HSE06 run on Ba2Pd4CuSn3 [P-4m2, tetragonal], cesium substitutional on barium, 1 in 8 finished: N(E) within ~0.4 eV of EF = 0.465 states/eV per atom
SCAN run on HfMoO5 [Pm] finished: ΔHf = -2.74 eV atom⁻¹
r2SCAN run on Ir8In (100) [I4/mmm, tetragonal], 8.2 Å film finished: specific surface energy = 2.94 J/m2
PET-MAD-S 1.6 (machine-learned potential) run on Fr3CuAg2Sb2 [C2/m] finished: volume = 38.0 Å³/atom
HSE06 run on TiNbMo [P3m1], (11-20) surface, 6.7 Å film finished: work function φ = 4.60 eV
PBEsol run on Cd3ZnS4 [R3m] finished: theoretical max. energy gap near EF = 1.105 eV, theoretical E_LUMO − E_HOMO = 1.105 eV
PBEsol run on wurtzite-stannite Cu2HgSiSe4, iron substitutional on silicon, 1 in 4 finished: total spin moment ms of the cell = 4.001 μ_B, highest spin moment of any atom = 3.079 μ_B
LDA run on Ca5Cu2In [Fmmm, orthorhombic], neutral calcium monovacancy (9-fold site), 32-atom cell finished: N(E) within ~0.4 eV of EF = 0.686 states/eV per atom
BEEF-vdW run on Ti3TaMo8 [Immm], Pb substituting for Mo (next to 9 Mo, 2 Ta and 3 Ti), 1 in 24 (remark: doubtful: it includes the strain energy of another functional's geometry) finished: substitution energy = 2.43 eV
LDA run on Ti3TaN [Pm-3m, cubic], sulfur substitutional on nitrogen, 1 in 8 (remark: doubtful: it includes the strain energy of another functional's geometry) finished: substitution energy = 2.87 eV
r2SCAN run on D024 TiPt3 [P63/mmc, hexagonal], gold substitutional on platinum (site 1 of 2), 2.78% Au finished: N(E) within ~0.4 eV of EF = 0.520 states/eV per atom
HSE06 run on In5Al2N2P5 [Imm2, orthorhombic], neutral aluminum monovacancy (next to 4 P), 28-atom cell, from the pure elements (remark: doubtful: it includes the strain energy of another functional's geometry) finished: defect formation enthalpy ΔHf = 4.94 eV
r2SCAN run on CaAgCuSi2 (100) [I-4m2, tetragonal], 4.1 Å film finished: N(E) within ~0.2 eV of EF = 0.583 states/eV per atom
r²SCAN+rVV10 run on cesium calcium iodide [R-3c, rhombohedral], neutral native iodine interstitial, 30-atom cell, from the pure elements (remark: doubtful: it includes the strain energy of another functional's geometry) finished: defect formation enthalpy ΔHf = 0.58 eV
r2SCAN run on NbBC [P-6m2] finished: ΔHf = -0.24 eV atom⁻¹
MN15-L run on Fe2PtAl3 [P4/mmm, tetragonal], neutral aluminum monovacancy (14-fold site), 24-atom cell (remark: doubtful) finished: total spin moment ms of the cell = 18.01 μ_B
r2SCAN run on Rb2OsF6 [P-3m1, trigonal], neutral fluorine monovacancy, 27-atom cell, from the pure elements (remark: doubtful: the cells may differ in a second way, such as a distortion that only some of them made, so their differences needn't come from the stated change) finished: defect formation enthalpy ΔHf = 4.19 eV
r2SCAN run on CrSi2-type tantalum digermanide, nickel substitutional on germanium (site 2 of 2), 16.7% Ni finished: lattice constant a = 4.905 Å, lattice parameter c = 6.802 Å, ⟨dNN⟩ (dopant site, 10-fold coordination) = 2.744 Å, ΔV/V (per-atom volumes) = -2.430 %
HSE03 run on CaPd4Ga6 [P-6m2, hexagonal], aluminum substitutional on gallium (11-fold site), 16.7% Al finished: N(E) within ~0.4 eV of EF = 0.312 states/eV per atom
PBEsol run on Zn3Ga2Ge3N8 [Cmm2, orthorhombic], lead substitutional on gallium (site 1 of 2), 1 in 4 finished: N(E) within ~0.4 eV of EF = 0.092 states/eV per atom
PBEsol run on Cd3Zn2SeTe4 [Imm2] finished: directionally averaged hole effective mass (harmonic mean) = 0.149 m_e, isotropic shear modulus μ (Hill approximation) = 17.38 GPa, VRH Young's modulus = 46.37 GPa, νH = 0.334, vL (polycrystal) = 3.470 km s⁻¹
PBEsol run on ZrSc3Ir6In4 [Pm, monoclinic] finished: ΔHf = -0.58 eV atom⁻¹
PBEsol run on AgTeF6 (001) [Fm-3m, cubic], 8.6 Å film finished: work function φ = 6.78 eV
HSE06 run on Ag3Cu (11-20) [P-6m2, hexagonal], 7.0 Å film (remark: doubtful: it includes the strain energy of another functional's geometry) finished: specific surface energy = 0.90 J/m2